First-principles data

## gallium nitride, $\mathrm{Sb_{N}}$, charge +1, spin 1/2, about C1 symmetry, nucleus: Ga with 3 N at 1.89 to 1.91 Å and 1 Sb at 2.48 Å, 2.48 Å from the atom with the most spin
HSE results
remark: the isotropic part lacks core polarization
isotropic ⁶⁹Ga hyperfine coupling a: -64.2 MHz
axial ⁶⁹Ga hyperfine coupling b (A∥ = a + 2b): 44.4 MHz

## beta-gallium oxide, $\mathrm{O_{i}}$-$\mathrm{O_{i}}$ associate, charge -1, spin 1/2, about Ci symmetry, nucleus: Ga with 6 O at 1.92 to 2.08 Å, 4.4 Å from the atom with the most spin, mean of 2 alike
r2SCAN on HSE06 geometries results
remark: this charge is never the stable one; the isotropic part lacks core polarization; in a test radical the isotropic part was over 25% off the all-electron value
isotropic ⁶⁹Ga hyperfine coupling a: 8.75 MHz
axial ⁶⁹Ga hyperfine coupling b (A∥ = a + 2b): 1.21 MHz